Simulation summary

AlO4P [I4/m]
functional: r²SCAN+rVV10
total magnetic moment per atom: 0.00 μB per atom

BaFe2TiO6 [Cm]
functional: r²SCAN+U
remark: the magnetic order is undecided
total magnetic moment per atom: 0.12 μB per atom

Sn2V2Zn [P3m1]
functional: DFT (r2SCAN)
remark: the magnetic order is undecided
total magnetic moment per atom: 0.16 μB per atom

Fe2ScSn [I4/mmm]
functional: DFT (r2SCAN)
total magnetic moment per atom: 0.00 μB per atom

S2Te [Ama2]
functional: r²SCAN+rVV10
total magnetic moment per atom: 0.00 μB per atom

C2MoN4Ti5 [R3m]
functional: DFT (r2SCAN)
total magnetic moment per atom: 0.00 μB per atom

Co3S5Ti [Cm]
functional: r²SCAN+rVV10
total magnetic moment per atom: 0.00 μB per atom

GaMn2Si [P-31m]
functional: DFT (r2SCAN)
total magnetic moment per atom: 1.44 μB per atom

Hg3MgO4 [C2]
functional: r²SCAN+rVV10
total magnetic moment per atom: 0.00 μB per atom

O8SSc2Se2Zr4 [P3m1]
functional: r²SCAN+rVV10
total magnetic moment per atom: 0.00 μB per atom

Rb3Te4U [P2/c]
functional: r²SCAN+rVV10
total magnetic moment per atom: 0.00 μB per atom

Be15Cu2Nb2 [R-3m]
functional: DFT (r2SCAN)
total magnetic moment per atom: 0.00 μB per atom

PtS6SbV [P21/m]
functional: r²SCAN+rVV10
total magnetic moment per atom: 0.00 μB per atom

O6SiW2 [C2/m]
functional: DFT (r2SCAN)
total magnetic moment per atom: 0.00 μB per atom

CuO2Sr [P6/mmm]
functional: r²SCAN+U
remark: the magnetic order is undecided
total magnetic moment per atom: 0.00 μB per atom

In3O6Sc [Ibca]
functional: DFT (r2SCAN)
total magnetic moment per atom: 0.00 μB per atom

IrO5Sr3 [Pcca]
functional: DFT (r2SCAN)
total magnetic moment per atom: 0.00 μB per atom

Bi3LaO6 [P-1]
functional: r²SCAN+rVV10
total magnetic moment per atom: 0.00 μB per atom

BiCd2GeNaSr [P21/m]
functional: DFT (r2SCAN)
total magnetic moment per atom: 0.00 μB per atom

CoI7TiY [P-1]
functional: r²SCAN+U+rVV10
remark: the magnetic order is undecided
total magnetic moment per atom: 0.10 μB per atom

O2Pb [P42/nmc]
functional: DFT (r2SCAN)
total magnetic moment per atom: 0.00 μB per atom

GaTi2SiN5 [P-1]
functional: DFT (r2SCAN)
total magnetic moment per atom: 0.00 μB per atom

ZrMoSi [Pnma]
functional: DFT (r2SCAN)
total magnetic moment per atom: 0.00 μB per atom

BaGa2GeTe5 [P21]
functional: DFT (r2SCAN)
total magnetic moment per atom: 0.00 μB per atom